First-principles data

r²SCAN gives PdAu (R-3m) (-3% biaxial strain in the (11-20) plane) a calculated E_g of 0.0 eV.
LAK predicts that tetragonal Mg₃NiMn₂ (P4/mmm, #123) has a calculated E_g of 0.0 eV.
HSE predicts that tetragonal AlRh₂W (P4/mmm, #123) (+1% biaxial strain parallel to (100)) has a calculated E_g of 0.0 eV.
v2-sregTM gives orthorhombic Cu₈AuPd₅ (Amm2, #38) (under 5 GPa) a calculated E_g of 0.0 eV.
r²SCAN predicts that tetragonal InMg₄Se₅ (I4/mmm, #139) has a calculated E_g of 0.0 eV.
N12 predicts that cubic AlRu₇ (Fm3̄m, #225) (+2.25% [110]/[001] shear strain) has a calculated E_g of 0.0 eV.
WC gives hexagonal InB₂ (P6/mmm, #191) a calculated E_g of 0.0 eV.
HSE gives rhombohedral Co₇Nb₆ (R3̄m, #166) (fixed Nb₆Pd₇ cell) a calculated E_g of 0.0 eV.
HSEsol gives HfTiAsB (P63mc) (on the lattice of HfTiAsP) a calculated E_g of 0.0 eV.
HSE gives rhombohedral LuAlO₃ (R3̄c, #167) a calculated E_g of 5.2 eV.
r2SCAN0 predicts that AlGaS2Te (Cc) has a calculated E_g of 3.9 eV.
HISS gives cubic Y₂Ca₆O (Fm3̄m, #225) (fixed Ca₆Sc₂O cell) a calculated E_g of 0.0 eV.
r2SCAN+rVV10 gives trigonal ordered Hf₀.₂Ti₀.₈S₂ (P3̄m1, #164) a calculated E_g of 0.3 eV.
revTPSS gives orthorhombic Sn₂Mg₂CsAs₃ (Pmmm, #47) a calculated E_g of 0.0 eV.
HSE gives orthorhombic HfGeO₄ (Cmmm, #65) a calculated E_g of 3.4 eV.
HSEsol gives Pt9AuSn2 (P4/mmm) (+1% biaxial strain in the (001) plane) a calculated E_g of 0.0 eV.
HSE predicts that orthorhombic ZnIrFe₂ (Cmmm, #65) (two-up, one-down spin sequence) has a calculated E_g of 0.0 eV.
HSE gives orthorhombic Cd₄AuAgZr₂ (Amm2, #38) a calculated E_g of 0.0 eV.
HSE predicts that orthorhombic TiCuN₂ (Pnma, #62) has a calculated E_g of 0.0 eV.
M06-2X predicts that rhombohedral MgK₂Rb₂P₂ (R3̄m, #166) (fixed Rb₂K₂CdP₂ cell) has a calculated E_g of 2.6 eV.
r²SCAN predicts that cubic Al₂Ca₆O (Fm3̄m, #225) has a calculated E_g of 0.0 eV.
HSE predicts that monoclinic PtLa₄PS₂ (P2/m, #10) has a calculated E_g of 0.0 eV.
HSE predicts that tetragonal SnHf₅Si₂ (I4/mcm, #140) has a calculated E_g of 0.0 eV.
r²SCAN gives tetragonal Cu₄Ag₃ (I4/mmm, #139) a calculated E_g of 0.0 eV.